| Crystal | Symmetry | Case | Functional | Remark | Result |
|---|---|---|---|---|---|
| amorphous MoO3, OH coverage 4.1 nm⁻² (native MoOx model) | - | reaction O-H* + HfCl4 → O-HfCl3* + HCl, 1.46 nm² periodic slab model | ωB97M-V//r²SCAN+rVV10 | not checked against measurements; one patch of a glass that a learned potential made | reaction energy before product desorption, relative to the separated reactants -0.65 eV; ΔE, separated reactants → separated products -0.11 eV; gaseous product desorption energy 0.54 eV |
| the gas-phase dissociative electron attachment e⁻ + PEt3 → PEt2⁻ + C2H5 | - | - | r²SCAN-D4//ωB97X-D3(BJ) | not checked against measurements | thermochemical onset at 0 K 2.03 eV |
| cubic BAs | F-43m | Zr on B's site, charge +1, Zr relaxed off the site, no free-carrier scattering | PBEsol (partly with r²SCAN force constants) + T-matrix and Boltzmann transport | the same calculation in r2SCAN missed its lab check on dopants that give free carriers; from a small supercell, whose images affect the defect strongly | defect density required to reduce the lattice thermal conductivity by 10% at 300 K 3.4e+17 per cm³; defect density required to reduce the lattice thermal conductivity by 50% at 300 K 3.5e+18 per cm³ |
| an isolated pair of neutral Cl and Rh atoms | - | lowest electronic state found, classical scattering by the repulsive part of the potential, by centre-of-mass energy | scalar-relativistic r²SCAN | not checked against measurements | momentum transfer cross-section σ_mt at a collision energy of 100 eV 3.69 Å²; momentum transfer cross-section σ_mt at a collision energy of 300 eV 2.35 Å²; momentum transfer cross-section σ_mt at a collision energy of 1000 eV 1.25 Å²; momentum transfer cross-section σ_mt at a collision energy of 3000 eV 0.609 Å² |